DFT results

am-InGaZnO₄, O atom (bonded to 2 In and 1 Zn; 3.27 Å from the defect) at an O vacancy holding one H (charge -1; as H on metal; the missing O was bonded to 2 Ga and 2 Zn; nearest metals Zn at 2.0 Å, Ga at 2.0 Å, Zn at 2.0 Å, Ga at 2.4 Å and Zn at 3.3 Å) by LAK on r2SCAN geometries (remark: such values missed their lab check; a learned potential made the glass; metals trap two of the electrons, and in HSE06 such forms are almost never as stable as charge +1) => NQCC C_Q for ¹⁷O 4.25 MHz